First-principles data

At the r2SCAN level, CaZn₃O₄ in #215 shows a volume per atom of 13.0 Å3/atom.
According to rev-vdW-DF2, CaSnSe₂ in #12 has a volume per atom of 27.4 Å3/atom.
At the HSE06 level, K2SnGeTe4 in Fmm2 shows a volume per atom of 43.5 Å3/atom.
According to PBEsol, B₄N₂PAs in #156 (under 6 GPa) (remark: without LO-TO splitting) has a highest-frequency Γ mode without LO–TO splitting of 999 cm^-1.